DFT results

When As substituting for Se (site 1 of 3) in La3CuSnSe7 [P63] (1 in 14) is calculated with DFT-r2SCAN, the a-axis lattice constant is 10.74 Å, the lattice parameter c is 6.401 Å, the mean distance between the dopant and the closest atom is 2.477 Å and the relative change in volume per atom is -0.160 %.